Simulation summary

compound & space group & method & result \\
\hline
MnNiPtZn & I-4m2 & DFT (r2SCAN) & electrons per atom (filled shells, Zn 3d) 10; band centre from the Fermi level (filled shells, Zn 3d) -7.59 eV \\
C11H9CdN7O4 & P-1, triclinic & r²SCAN+rVV10 & electrons per atom (filled shells, Cd 4d) 10; band centre from the valence band top (filled shells, Cd 4d) -6.47 eV; electrons per atom (filled shells, C 2p) 2.7; band centre from the valence band top (filled shells, C 2p) -5.13 eV; electrons per atom (filled shells, O 2p) 4.5; band centre from the valence band top (filled shells, O 2p) -3.78 eV \\
La5AuSe4 & Immm & r²SCAN+rVV10 & electrons per atom (filled shells, Se 4p) 4.4; band centre from the Fermi level (filled shells, Se 4p) -4.25 eV \\
BaPtAuAs2 & P4/nmm & DFT (r2SCAN) & electrons per atom (filled shells, As 4s) 1.8; band centre from the Fermi level (filled shells, As 4s) -11.12 eV; electrons per atom (filled shells, As 4p) 3.9; band centre from the Fermi level (filled shells, As 4p) -3.57 eV \\
La2Au2Ga & P4/mbm & DFT (r2SCAN) & electrons per atom (filled shells, La 5d) 2.2; band centre from the Fermi level (filled shells, La 5d) -2.57 eV; electrons per atom (filled shells, La 4f) 0.2; band centre from the Fermi level (filled shells, La 4f) -2.17 eV; electrons per atom (filled shells, Au 5d) 9.5; band centre from the Fermi level (filled shells, Au 5d) -5.15 eV \\
Ti6MoAl5 & Cmmm, orthorhombic & DFT (r2SCAN) & electrons per atom (filled shells, Ti 3d) 3.0; band centre from the Fermi level (filled shells, Ti 3d) -1.80 eV; electrons per atom (filled shells, Mo 4d) 5.4; band centre from the Fermi level (filled shells, Mo 4d) -2.09 eV; electrons per atom (filled shells, Al 3p) 2.4; band centre from the Fermi level (filled shells, Al 3p) -3.08 eV \\
BaPdInGa & R3m & DFT (r2SCAN) & electrons per atom (filled shells, In 5p) 2.3; band centre from the Fermi level (filled shells, In 5p) -2.37 eV; electrons per atom (filled shells, Ga 4s) 1.3; band centre from the Fermi level (filled shells, Ga 4s) -6.28 eV; electrons per atom (filled shells, Ga 4p) 2.4; band centre from the Fermi level (filled shells, Ga 4p) -2.55 eV \\
Nb2V3Mo3 & Immm, orthorhombic & DFT (r2SCAN) & electrons per atom (filled shells, Nb 4d) 4.3; band centre from the Fermi level (filled shells, Nb 4d) -1.90 eV; electrons per atom (filled shells, V 3d) 3.8; band centre from the Fermi level (filled shells, V 3d) -1.53 eV; electrons per atom (filled shells, Mo 4d) 5.3; band centre from the Fermi level (filled shells, Mo 4d) -2.06 eV \\
Mg2Pt3Ge2 & R3m, rhombohedral & DFT (r2SCAN) & electrons per atom (filled shells, Pt 5d) 9.2; band centre from the Fermi level (filled shells, Pt 5d) -3.96 eV; electrons per atom (filled shells, Ge 4s) 1.6; band centre from the Fermi level (filled shells, Ge 4s) -9.18 eV; electrons per atom (filled shells, Ge 4p) 3.1; band centre from the Fermi level (filled shells, Ge 4p) -4.32 eV \\
MgZn4O5 & P3m1 & DFT (r2SCAN) & electrons per atom (filled shells, Zn 3d) 9.9; band centre from the valence band top (filled shells, Zn 3d) -4.60 eV; electrons per atom (filled shells, O 2p) 5.4; band centre from the valence band top (filled shells, O 2p) -2.96 eV \\
KAg2MoCl8 & P-1, triclinic & r²SCAN+U+rVV10 & electrons per atom (filled shells, K 3p) 6.0; band centre from the Fermi level (filled shells, K 3p) -12.53 eV; electrons per atom (filled shells, Ag 4d) 9.7; band centre from the Fermi level (filled shells, Ag 4d) -2.49 eV; electrons per atom (filled shells, Mo 4d) 4.4; electrons per atom (filled shells, Cl 3p) 5.4 \\
Sn2OF2 & P42/nmc, tetragonal & DFT (r2SCAN) & electrons per atom (filled shells, Sn 5s) 1.7; band centre from the valence band top (filled shells, Sn 5s) -4.18 eV; electrons per atom (filled shells, Sn 5p) 1.0; band centre from the valence band top (filled shells, Sn 5p) -3.84 eV; electrons per atom (filled shells, O 2p) 5.0; band centre from the valence band top (filled shells, O 2p) -3.76 eV \\